Gd2CF2 [P-3m1]
functional: DFT-r2SCAN
bulk modulus B0: 119 GPa

Y2Rh3Ir3B [R3m, #160]
functional: DFT-r2SCAN
bulk modulus B0: 213 GPa